Computed values

Crystal	Symmetry	Method	Result
Be$_{2}$GaSi$_{2}$N$_{5}$	No. 4	r²SCAN	density 3.98 g/cm³; energy above competing phases 34 meV/atom; cohesive energy 5.59 eV/atom
KYAu$_{4}$	No. 191	r²SCAN	density 9.86 g/cm³; energy above competing phases 53 meV/atom; cohesive energy 3.69 eV/atom; states at Fermi level 0.26 per eV per atom